Compound, Symmetry, System, Functional, Remark, Result
gas-phase reaction Ti(C5Me5)H(OMe)2 → Ti(C5Me5)(OMe) + MeOH, -, -, PBE0-D3(BJ), not checked against measurements, "reaction enthalpy at 298 K 232.0 kJ/mol; entropy of reaction, ΔS_rxn (T = 298 K, P = 1 bar) 197 J/(mol K)"
MgO(111) hydroxylated to 13.1 bridging OH per nm², -, "reaction OH* + MeSO3H → O3SMe* + H2O (surface group's replacement), periodic surface cell, 0.91 nm²", rev-vdW-DF2//r2SCAN+rVV10, not checked against measurements, "energy of reaction between isolated reactants and isolated products -1.08 eV; reaction energy from separated reactants to adsorbed products, before desorption -1.58 eV; desorption energy of the gas-phase product 0.51 eV"
a-Si3N4 slab terminated by NH2 (4.3 nm⁻²) and NH (4.3 nm⁻²), -, "reaction NH2* + CF3COOH → O2CCF3* + NH3, simulation cell cross-section 1.16 nm²", HSE06-D3(BJ)//r2SCAN+rVV10, r2SCAN+rVV10 missed its lab check on barriers; its edge-sharing tetrahedra may be unusually reactive; one patch of a glass that a learned potential made; the slab has a lower form, "activation energy Ea referenced to the adsorbed state 0.64 eV; transition-state level, with the zero of energy at the separated reactants -0.28 eV; highest energy barrier from a minimum lying on the path itself 0.86 eV"
W, #223, "vacancy-mediated Co diffusion, substituting for W, as a complex with a vacant W site", RPBE on r2SCAN geometries, the same calculation in r2SCAN missed its lab check on differences between solutes, intrinsic diffusion activation energy (equilibrium vacancies) 6.17 eV; activation energy of diffusion at a fixed vacancy concentration 2.70 eV